Computed values

Calculations on KNbF6 [P42/mcm] with r2SCAN yield a frequency ω of the strongest infrared-active mode of 611 cm^-1, an integrated molar absorption coefficient of the strongest IR band of 864 km/mol, an IR intensity summed over all modes of 2306 km/mol and a maximum polar-mode LO frequency ω$_{LO}$ of 696 cm^-1.
With r2SCAN, we obtain for Li2CdGeO4 [Pmn21] a frequency ω of the strongest infrared-active mode of 708 cm^-1, an integrated molar absorption coefficient of the strongest IR band of 653 km/mol, an IR intensity summed over all modes of 3966 km/mol and a maximum polar-mode LO frequency ω$_{LO}$ of 802 cm^-1.
With r2SCAN+rVV10 and r2SCAN, we obtain for Cd$_5$Te$_4$Se [P3m1] a frequency ω of the strongest infrared-active mode of 145 cm^-1, an integrated molar absorption coefficient of the strongest IR band of 461 km/mol, an IR intensity summed over all modes of 1255 km/mol and a maximum polar-mode LO frequency ω$_{LO}$ of 192 cm^-1.
Calculations on Sn$_3$BrF$_5$ [P2$_1$/c] with r2SCAN yield a frequency ω of the strongest infrared-active mode of 310 cm^-1, an integrated molar absorption coefficient of the strongest IR band of 544 km/mol, an IR intensity summed over all modes of 3794 km/mol and a maximum polar-mode LO frequency ω$_{LO}$ of 477 cm^-1.
Calculations on Ca$_2$MnO$_3$ [P$\bar{3}$m1] with r2SCAN+U and HSE06 yield a frequency ω of the strongest infrared-active mode of 276 cm^-1, an integrated molar absorption coefficient of the strongest IR band of 1957 km/mol, an IR intensity summed over all modes of 4159 km/mol and a maximum polar-mode LO frequency ω$_{LO}$ of 583 cm^-1.
Calculations on CaZrN$_2$ [R$\bar{3}$m] with r2SCAN yield a frequency ω of the strongest infrared-active mode of 240 cm^-1, an integrated molar absorption coefficient of the strongest IR band of 4272 km/mol, an IR intensity summed over all modes of 8482 km/mol and a maximum polar-mode LO frequency ω$_{LO}$ of 613 cm^-1.
With r2SCAN, we obtain for BaMg$_2$Ga$_2$N$_4$ [Cm] a frequency ω of the strongest infrared-active mode of 459 cm^-1, an integrated molar absorption coefficient of the strongest IR band of 1430 km/mol, an IR intensity summed over all modes of 8838 km/mol and a maximum polar-mode LO frequency ω$_{LO}$ of 696 cm^-1.
With r2SCAN+rVV10 and r2SCAN, we obtain for Rb$_2$Ba$_6$Sb$_5$HO [I4/mcm] a frequency ω of the strongest infrared-active mode of 954 cm^-1, an integrated molar absorption coefficient of the strongest IR band of 4108 km/mol, an IR intensity summed over all modes of 9499 km/mol and a maximum polar-mode LO frequency ω$_{LO}$ of 988 cm^-1.